Calculated properties

| Compound | Space group | Method | max. atomic-sphere spin moment m$_{s}$ [μB] |
|---|---|---|---|
| WO$_{2}$F | Pc | r²SCAN+U | 0.45 |
| Pu-Rh compound PuRh$_{3}$ | Pm$\bar{3}$m | r2SCAN | 4.03 |